Simulation summary

DFT-r2SCAN predicts that Ta4Ru in I4/m has a 5d-projected local density of states at the Fermi level per eV per tantalum atom of 0.55 and a 4d-projected local density of states at the Fermi level per eV per ruthenium atom of 0.22.